[r²SCAN] CrB-type TaB (111) surface: workfunction = 4.33 eV [experimental value: TaB (Cmcm): work function 2.89 eV]
[r²SCAN] CaFeO3 (Pnma), (001) surface: workfunction = 5.71 eV
[r2SCAN+rVV10] Sc₂OS (101̄3) surface (P6₃/mmc): workfunction = 2.94 eV
[r²SCAN] Ta₃Ge (110) surface (Pnma): workfunction = 4.64 eV
[r²SCAN] LiAl₃ (213) surface (I4/mmm): workfunction = 3.77 eV
[GGA-PBEsol] HfZrAl₆ (112) surface (P4/mmm): workfunction = 4.00 eV
[r²SCAN] SrCu₂Ga₈ (116) surface (I4/mmm): workfunction = 4.23 eV
[r2SCAN+D4] PtAuTe₄ (0001) surface (P3̄m1): workfunction = 4.69 eV